According to DFT (r2SCAN), interstitial indium near the interface between amorphous HfO2 and the underlying amorphous In3GaZn2O8 (2.3 Å into the amorphous In3GaZn2O8 from interface 1, bonded to 5 O at charge +3, bonded to 1 In + 4 O at charge +1) (remark: one site in one model; one charge is only metastable; the glass itself may hold the carrier; includes a wider rearrangement of the stack; the same calculation in HSE06 missed its lab check) has an ε(+3/+1) − E_VBM, a-In3GaZn2O8 of 1.44 eV.
According to DFT (r2SCAN), O-site N near the a-Al2O3/a-In3GaZn2O8 interface (interface 1, depth 2.4 Å into a-In3GaZn2O8, CN(Ga) = 2, CN(Zn) = 1) (remark: one site in one model; the glass itself may hold the carrier; includes a wider rearrangement of the stack; not converged with the cell's size; its depth differs with its charge; the same calculation in HSE06 missed its lab check) has an ε(+5/0) − E_VBM, a-In3GaZn2O8 of 0.94 eV.